First-principles data

| crystal | symmetry | system | theory | ideal tensile strength [GPa] | tensile strain at the peak stress [%] |
|---|---|---|---|---|---|
| NaLa8H8S6 | No. 166 | along: 0 0 1 | r2SCAN meta-GGA | 11.7 | 17 |
| Au3InBi | No. 14 | along: 1 0 0 | r2SCAN+rVV10 | 1.8 | 10 |